1. hydroxylated α-cristobalite SiO2(101) (single silanols, 4.9 OH/nm²), band of the S-H stretch of weakly hydrogen-bonded SH bonded to Mo (one mode per cell) at the reacting site after the step O-MoOCl3* + H2S → O-MoOCl2(SH)* + HCl (earlier: MoOCl4 binds at O-H and loses Cl as HCl), simulation cell of 1.6 nm²: r²SCAN+rVV10 (remark: such values missed their lab check in r2SCAN+rVV10; the product may have lower forms) harmonic wavenumber 2625 cm-1, harmonic wavenumber with D in place of H 1884 cm-1